First-principles data

| compound | space group | theory | remark | energy of mixing from Cd6SnO8 and Zn6SnO8 in the Fm-3m structure [meV/atom] |
|---|---|---|---|---|
| Cd5 O8 Sn1 Zn1 | Immm | AM05 | doubtful: the cell and its end members may not have kept one structure | 22.18 |